monoclinic zirconium dioxide, (Hf_Zr + O_i) complex, q = +2 by DFT (r2SCAN) -> atoms-in-molecules (AIM) charge of one oxygen atom 3.5 Å from the defect's center -1.35 e, atoms-in-molecules (AIM) charge of one oxygen atom 4.0 Å from the defect's center -1.34 e, atoms-in-molecules (AIM) charge of one oxygen atom 4.3 Å from the defect's center -1.36 e, atoms-in-molecules (AIM) charge of one oxygen atom 5.1 Å from the defect's center -1.34 e